wurtzite zinc oxide (P6_3mc), interstitial H diffusion, charge state +1 by HSE06 -> Em (3D) 0.74 eV
C, Fe migration by the interstitial mechanism, diamond-cubic, charge 0, unpaired electrons: 2 by RPA+ on r2SCAN's orbitals -> Em (3D) 0.94 eV
SnGeTe2 (Pm), migration of the Sn vacancy, ion charge: 2, path: the easiest by r2SCAN+rVV10 on a learned potential's paths -> migration energy 1.64 eV
CsCl-type cesium chloride, migration of the Cl vacancy, charge state +1 by RPA+ on HSE06's orbitals (remark: not checked against measurements) -> migration energy for a nearest-neighbour jump of 4.14 Å 0.35 eV
zinc-blende gallium arsenide (F-43m), Y–vacancy pair moving on the Ga sublattice, charge state -3 by r2SCAN -> Em (3D) 2.34 eV
monoclinic aluminum niobate, migration of the Al vacancy, ion charge: 3, path: the easiest by r2SCAN on a learned potential's paths -> migration energy 1.88 eV
Si, As migration by the interstitial mechanism, diamond-cubic, charge -1 by CCSD(T) embedded in RPA+ (remark: HSE06's gap at that k-point is only 0.49 eV in one structure, and the RPA is unsure at small gaps; The program warned of gap_may_close) -> Em (3D) 0.61 eV
ordered crystalline IGZO (P2/m), interstitial Sn diffusion, charge state +2 by r2SCAN (remark: r2SCAN's barrier changed by -0.48 eV from the smaller supercell to the larger, so it may not be converged in the cell's size; In r2SCAN a form with the displaced host atom further from the guest, or the host further rearranged, lies up to 0.3 eV below the lowest compact form) -> [0 1 0] migration barrier 1.52 eV, (0 0 1) in-plane migration barrier (upper bound) 1.56 eV, upper-bound migration barrier for 3D percolation 1.98 eV